{"compound": "Na₃CeU₂N₆", "space_group": "C2/m, #12", "method": "DFT-r2SCAN", "separation of the two highest valence bands in the VBM spin channel [eV]": 0.01}